Within DFT (PBEsol), IrBaAs2 (R-3m) is found to have a directionally averaged resistivity–mean free path product of 16.90 10⁻¹⁶ Ω m², a product of resistivity and electron mean free path in the ab plane of 14.08 10⁻¹⁶ Ω m², a ρλ product along [001] of 28.15 10⁻¹⁶ Ω m², a Voigt-Reuss-Hill Poisson ratio ν_VRH of 0.287, a polycrystalline longitudinal sound velocity of 4.025 km s⁻¹ and a transverse elastic wave velocity in the polycrystal of 2.202 km s⁻¹.
InAuBa (P-6m2) was studied in DFT (PBEsol), where its directionally averaged resistivity–mean free path product equals 15.81 10⁻¹⁶ Ω m², its product of resistivity and electron mean free path in the ab plane equals 16.75 10⁻¹⁶ Ω m², its ρλ product along [001] equals 14.22 10⁻¹⁶ Ω m², its Voigt-Reuss-Hill Poisson ratio ν_VRH equals 0.349, its polycrystalline longitudinal sound velocity equals 2.694 km s⁻¹ and its transverse elastic wave velocity in the polycrystal equals 1.298 km s⁻¹.
Within DFT (PBEsol), TiCoAl (I4mm) is found to have a directionally averaged resistivity–mean free path product of 12.61 10⁻¹⁶ Ω m², a product of resistivity and electron mean free path in the ab plane of 12.40 10⁻¹⁶ Ω m², a ρλ product along [001] of 13.05 10⁻¹⁶ Ω m², a Voigt-Reuss-Hill Poisson ratio ν_VRH of 0.291, a polycrystalline longitudinal sound velocity of 6.763 km s⁻¹ and a transverse elastic wave velocity in the polycrystal of 3.669 km s⁻¹.
Ti2CAs (R-3m) was studied in DFT (PBEsol), where its directionally averaged resistivity–mean free path product equals 9.108 10⁻¹⁶ Ω m², its product of resistivity and electron mean free path in the ab plane equals 7.575 10⁻¹⁶ Ω m², its E − E(P63/mmc) equals 98.23 meV per atom, its Voigt-Reuss-Hill Poisson ratio ν_VRH equals 0.377, its polycrystalline longitudinal sound velocity equals 6.352 km s⁻¹ and its transverse elastic wave velocity in the polycrystal equals 2.823 km s⁻¹.
Ti2AuZn (I4/mmm) was studied in DFT (PBEsol), where its directionally averaged resistivity–mean free path product equals 6.826 10⁻¹⁶ Ω m², its product of resistivity and electron mean free path in the ab plane equals 5.536 10⁻¹⁶ Ω m², its ρλ product along [001] equals 12.79 10⁻¹⁶ Ω m², its Voigt-Reuss-Hill Poisson ratio ν_VRH equals 0.370, its polycrystalline longitudinal sound velocity equals 4.513 km s⁻¹ and its transverse elastic wave velocity in the polycrystal equals 2.049 km s⁻¹.
Within DFT (PBEsol), TaScP2 (R-3m) is found to have a directionally averaged resistivity–mean free path product of 15.50 10⁻¹⁶ Ω m², a product of resistivity and electron mean free path in the ab plane of 13.50 10⁻¹⁶ Ω m², a ρλ product along [001] of 22.03 10⁻¹⁶ Ω m², a Voigt-Reuss-Hill Poisson ratio ν_VRH of 0.257, a polycrystalline longitudinal sound velocity of 5.988 km s⁻¹ and a transverse elastic wave velocity in the polycrystal of 3.423 km s⁻¹.
ZnHf2Mg (P4mm) was studied in DFT (PBEsol), where its directionally averaged resistivity–mean free path product equals 12.73 10⁻¹⁶ Ω m², its product of resistivity and electron mean free path in the ab plane equals 10.49 10⁻¹⁶ Ω m², its Voigt-Reuss-Hill Poisson ratio ν_VRH equals 0.261, its polycrystalline longitudinal sound velocity equals 3.921 km s⁻¹, its transverse elastic wave velocity in the polycrystal equals 2.229 km s⁻¹ and its Debye temperature from elastic constants equals 274.4 K.
CaPd2Sn (P4/mmm) was studied in DFT (PBEsol), where its directionally averaged resistivity–mean free path product equals 12.73 10⁻¹⁶ Ω m², its product of resistivity and electron mean free path in the ab plane equals 16.78 10⁻¹⁶ Ω m², its ρλ product along [001] equals 8.591 10⁻¹⁶ Ω m², its Voigt-Reuss-Hill Poisson ratio ν_VRH equals 0.372, its polycrystalline longitudinal sound velocity equals 4.039 km s⁻¹ and its transverse elastic wave velocity in the polycrystal equals 1.824 km s⁻¹.
Within DFT (PBEsol), AlZnBa2 (P4/mmm) is found to have a directionally averaged resistivity–mean free path product of 18.39 10⁻¹⁶ Ω m², a product of resistivity and electron mean free path in the ab plane of 20.83 10⁻¹⁶ Ω m², a ρλ product along [001] of 14.91 10⁻¹⁶ Ω m², a Voigt-Reuss-Hill Poisson ratio ν_VRH of 0.221, a polycrystalline longitudinal sound velocity of 3.228 km s⁻¹ and a transverse elastic wave velocity in the polycrystal of 1.932 km s⁻¹.
Within DFT (PBEsol), CdPt2Sc (I-4m2) is found to have a directionally averaged resistivity–mean free path product of 15.59 10⁻¹⁶ Ω m², a product of resistivity and electron mean free path in the ab plane of 14.87 10⁻¹⁶ Ω m², a ρλ product along [001] of 17.25 10⁻¹⁶ Ω m², a Voigt-Reuss-Hill Poisson ratio ν_VRH of 0.344, a polycrystalline longitudinal sound velocity of 4.199 km s⁻¹ and a transverse elastic wave velocity in the polycrystal of 2.047 km s⁻¹.
D022 MoNi3 (I4/mmm) was studied in DFT (PBEsol), where its directionally averaged resistivity–mean free path product equals 8.607 10⁻¹⁶ Ω m², its product of resistivity and electron mean free path in the ab plane equals 6.470 10⁻¹⁶ Ω m², its ρλ product along [001] equals 25.37 10⁻¹⁶ Ω m², its Voigt-Reuss-Hill Poisson ratio ν_VRH equals 0.319, its polycrystalline longitudinal sound velocity equals 6.394 km s⁻¹ and its transverse elastic wave velocity in the polycrystal equals 3.300 km s⁻¹.
Within DFT (PBEsol), InCuNi2 (I4/mmm) is found to have a directionally averaged resistivity–mean free path product of 9.871 10⁻¹⁶ Ω m², a product of resistivity and electron mean free path in the ab plane of 13.23 10⁻¹⁶ Ω m², a ρλ product along [001] of 6.547 10⁻¹⁶ Ω m², a Voigt-Reuss-Hill Poisson ratio ν_VRH of 0.338, a polycrystalline longitudinal sound velocity of 5.061 km s⁻¹ and a transverse elastic wave velocity in the polycrystal of 2.506 km s⁻¹.
Within DFT (PBEsol), AlWTaTi (P4mm) is found to have a directionally averaged resistivity–mean free path product of 18.14 10⁻¹⁶ Ω m², a product of resistivity and electron mean free path in the ab plane of 16.88 10⁻¹⁶ Ω m², a ρλ product along [001] of 21.32 10⁻¹⁶ Ω m², a Voigt-Reuss-Hill Poisson ratio ν_VRH of 0.302, a polycrystalline longitudinal sound velocity of 5.008 km s⁻¹ and a transverse elastic wave velocity in the polycrystal of 2.667 km s⁻¹.
Within DFT (PBEsol), SnNi2Ag (P4/mmm) is found to have a directionally averaged resistivity–mean free path product of 9.905 10⁻¹⁶ Ω m², a product of resistivity and electron mean free path in the ab plane of 9.868 10⁻¹⁶ Ω m², a ρλ product along [001] of 9.980 10⁻¹⁶ Ω m², a Voigt-Reuss-Hill Poisson ratio ν_VRH of 0.368, a polycrystalline longitudinal sound velocity of 4.640 km s⁻¹ and a transverse elastic wave velocity in the polycrystal of 2.120 km s⁻¹.
LuCaTeSe (R3m) was studied in DFT (PBEsol), where its directionally averaged resistivity–mean free path product equals 19.91 10⁻¹⁶ Ω m², its product of resistivity and electron mean free path in the ab plane equals 16.89 10⁻¹⁶ Ω m², its ρλ product along [001] equals 30.97 10⁻¹⁶ Ω m², its Voigt-Reuss-Hill Poisson ratio ν_VRH equals 0.250, its polycrystalline longitudinal sound velocity equals 4.008 km s⁻¹ and its transverse elastic wave velocity in the polycrystal equals 2.312 km s⁻¹.
GaSr2Ba (P4mm) was studied in DFT (PBEsol), where its directionally averaged resistivity–mean free path product equals 30.88 10⁻¹⁶ Ω m², its product of resistivity and electron mean free path in the ab plane equals 27.45 10⁻¹⁶ Ω m², its ρλ product along [001] equals 41.13 10⁻¹⁶ Ω m², its Voigt-Reuss-Hill Poisson ratio ν_VRH equals 0.225, its polycrystalline longitudinal sound velocity equals 2.909 km s⁻¹ and its transverse elastic wave velocity in the polycrystal equals 1.732 km s⁻¹.
ZrSiSb2 (Amm2) was studied in DFT (PBEsol), where its directionally averaged resistivity–mean free path product equals 57.83 10⁻¹⁶ Ω m².
Within DFT (PBEsol), AlAuTa (I4mm) is found to have a directionally averaged resistivity–mean free path product of 12.54 10⁻¹⁶ Ω m², a product of resistivity and electron mean free path in the ab plane of 10.64 10⁻¹⁶ Ω m², a ρλ product along [001] of 19.54 10⁻¹⁶ Ω m², a Voigt-Reuss-Hill Poisson ratio ν_VRH of 0.341, a polycrystalline longitudinal sound velocity of 4.346 km s⁻¹ and a transverse elastic wave velocity in the polycrystal of 2.135 km s⁻¹.
Within DFT (PBEsol), Ni2ZrCd (P4/mmm) is found to have a directionally averaged resistivity–mean free path product of 9.928 10⁻¹⁶ Ω m², a product of resistivity and electron mean free path in the ab plane of 10.60 10⁻¹⁶ Ω m², a ρλ product along [001] of 8.810 10⁻¹⁶ Ω m², a Voigt-Reuss-Hill Poisson ratio ν_VRH of 0.338, a polycrystalline longitudinal sound velocity of 4.660 km s⁻¹ and a transverse elastic wave velocity in the polycrystal of 2.303 km s⁻¹.
Within DFT (PBEsol), ScZr2Al (I-4m2) is found to have a directionally averaged resistivity–mean free path product of 21.71 10⁻¹⁶ Ω m², a product of resistivity and electron mean free path in the ab plane of 22.40 10⁻¹⁶ Ω m², a ρλ product along [001] of 20.44 10⁻¹⁶ Ω m², a Voigt-Reuss-Hill Poisson ratio ν_VRH of 0.265, a polycrystalline longitudinal sound velocity of 5.534 km s⁻¹ and a transverse elastic wave velocity in the polycrystal of 3.129 km s⁻¹.
Within DFT (PBEsol), MgSc2Au (P4/mmm) is found to have a directionally averaged resistivity–mean free path product of 12.40 10⁻¹⁶ Ω m², a product of resistivity and electron mean free path in the ab plane of 10.69 10⁻¹⁶ Ω m², a ρλ product along [001] of 18.28 10⁻¹⁶ Ω m², a Voigt-Reuss-Hill Poisson ratio ν_VRH of 0.285, a polycrystalline longitudinal sound velocity of 4.357 km s⁻¹ and a transverse elastic wave velocity in the polycrystal of 2.390 km s⁻¹.
Within DFT (PBEsol), Zn2RuZr (P4/mmm) is found to have a directionally averaged resistivity–mean free path product of 9.001 10⁻¹⁶ Ω m², a product of resistivity and electron mean free path in the ab plane of 7.775 10⁻¹⁶ Ω m², a ρλ product along [001] of 13.15 10⁻¹⁶ Ω m² and a Voigt-Reuss-Hill Poisson ratio ν_VRH of 0.375.
Within DFT (PBEsol), ZrYN2 (P4/mmm) is found to have a directionally averaged resistivity–mean free path product of 11.81 10⁻¹⁶ Ω m², a product of resistivity and electron mean free path in the ab plane of 11.71 10⁻¹⁶ Ω m², a ρλ product along [001] of 12.01 10⁻¹⁶ Ω m², a Voigt-Reuss-Hill Poisson ratio ν_VRH of 0.208, a polycrystalline longitudinal sound velocity of 8.007 km s⁻¹ and a transverse elastic wave velocity in the polycrystal of 4.864 km s⁻¹.
Within DFT (PBEsol), Co2IrNb (P4/mmm) is found to have a directionally averaged resistivity–mean free path product of 9.607 10⁻¹⁶ Ω m², a product of resistivity and electron mean free path in the ab plane of 10.47 10⁻¹⁶ Ω m², a ρλ product along [001] of 8.242 10⁻¹⁶ Ω m², a Voigt-Reuss-Hill Poisson ratio ν_VRH of 0.263, a polycrystalline longitudinal sound velocity of 6.173 km s⁻¹ and a transverse elastic wave velocity in the polycrystal of 3.500 km s⁻¹.
Within DFT (PBEsol), AuBa2Sb (P4/mmm) is found to have a directionally averaged resistivity–mean free path product of 37.35 10⁻¹⁶ Ω m², a product of resistivity and electron mean free path in the ab plane of 67.11 10⁻¹⁶ Ω m², a ρλ product along [001] of 19.79 10⁻¹⁶ Ω m², a Voigt-Reuss-Hill Poisson ratio ν_VRH of 0.278, a polycrystalline longitudinal sound velocity of 2.893 km s⁻¹ and a transverse elastic wave velocity in the polycrystal of 1.604 km s⁻¹.
Within DFT (PBEsol), AlCaBa2 (P4mm) is found to have a directionally averaged resistivity–mean free path product of 20.73 10⁻¹⁶ Ω m², a product of resistivity and electron mean free path in the ab plane of 17.04 10⁻¹⁶ Ω m², a ρλ product along [001] of 36.59 10⁻¹⁶ Ω m², a Voigt-Reuss-Hill Poisson ratio ν_VRH of 0.230, a polycrystalline longitudinal sound velocity of 2.885 km s⁻¹ and a transverse elastic wave velocity in the polycrystal of 1.708 km s⁻¹.
Within DFT (PBEsol), GaNiSc (P63/mmc) is found to have a directionally averaged resistivity–mean free path product of 11.10 10⁻¹⁶ Ω m², a product of resistivity and electron mean free path in the ab plane of 14.04 10⁻¹⁶ Ω m², a ρλ product along [001] of 7.821 10⁻¹⁶ Ω m², a Voigt-Reuss-Hill Poisson ratio ν_VRH of 0.291, a polycrystalline longitudinal sound velocity of 5.532 km s⁻¹ and a transverse elastic wave velocity in the polycrystal of 3.002 km s⁻¹.
Within DFT (PBEsol), Rh3Ru (I4/mmm) is found to have a directionally averaged resistivity–mean free path product of 3.891 10⁻¹⁶ Ω m², a product of resistivity and electron mean free path in the ab plane of 3.764 10⁻¹⁶ Ω m², a ρλ product along [001] of 4.173 10⁻¹⁶ Ω m², a Voigt-Reuss-Hill Poisson ratio ν_VRH of 0.243, a polycrystalline longitudinal sound velocity of 6.688 km s⁻¹ and a transverse elastic wave velocity in the polycrystal of 3.898 km s⁻¹.
PdPtAgTa (I-4m2) was studied in DFT (PBEsol), where its directionally averaged resistivity–mean free path product equals 12.26 10⁻¹⁶ Ω m², its product of resistivity and electron mean free path in the ab plane equals 9.147 10⁻¹⁶ Ω m², its ρλ product along [001] equals 38.26 10⁻¹⁶ Ω m², its Voigt-Reuss-Hill Poisson ratio ν_VRH equals 0.362, its polycrystalline longitudinal sound velocity equals 4.528 km s⁻¹ and its transverse elastic wave velocity in the polycrystal equals 2.108 km s⁻¹.
CuAuHf2 (P4/mmm) was studied in DFT (PBEsol), where its directionally averaged resistivity–mean free path product equals 9.855 10⁻¹⁶ Ω m², its product of resistivity and electron mean free path in the ab plane equals 9.925 10⁻¹⁶ Ω m², its ρλ product along [001] equals 9.717 10⁻¹⁶ Ω m² and its Voigt-Reuss-Hill Poisson ratio ν_VRH equals 0.426.
Nb2VMo (P4/mmm) was studied in DFT (PBEsol), where its directionally averaged resistivity–mean free path product equals 5.002 10⁻¹⁶ Ω m², its product of resistivity and electron mean free path in the ab plane equals 5.079 10⁻¹⁶ Ω m², its ρλ product along [001] equals 4.855 10⁻¹⁶ Ω m², its Voigt-Reuss-Hill Poisson ratio ν_VRH equals 0.404, its polycrystalline longitudinal sound velocity equals 5.484 km s⁻¹ and its transverse elastic wave velocity in the polycrystal equals 2.200 km s⁻¹.
Within DFT (PBEsol), TaMoC2 (R3m) is found to have a directionally averaged resistivity–mean free path product of 10.39 10⁻¹⁶ Ω m², a product of resistivity and electron mean free path in the ab plane of 12.72 10⁻¹⁶ Ω m², a ρλ product along [001] of 7.606 10⁻¹⁶ Ω m², a Voigt-Reuss-Hill Poisson ratio ν_VRH of 0.259, a polycrystalline longitudinal sound velocity of 7.224 km s⁻¹ and a transverse elastic wave velocity in the polycrystal of 4.121 km s⁻¹.